DFT results

According to r2SCAN meta-GGA, tetragonal Na₂HgO₂ [I4/mmm] (7.5 GPa) has a calculated smallest direct gap of 1.845 eV. According to r2SCAN meta-GGA, trigonal Ga₂AlN₃ [P3m1] ((0001) plane strained biaxially by +2%) has a hole mass (harmonic mean over directions) of 0.457 m_e, an energy relative to the unstrained cell of 12.52 meV/atom and a mean in-plane stress, positive in tension of 8.984 GPa.